DFT results

KMg2Zn2AsO3 in Amm2, No. 38 | WC (remark: doubtful: the cell and its end members may not have kept one structure) | energy of mixing from KZn4AsO3 and KMg4AsO3 in the P-6m2 structure -39.17 meV/atom